DFT results

| compound | symmetry | theory | electron band mass [m₀] |
|---|---|---|---|
| C16H12O5Zn | P2/c, no. 13 | r2SCAN+rVV10 | 3.80 |
| CsAgMnTe2 | Cmme, no. 67 | r2SCAN+rVV10 | 0.61 |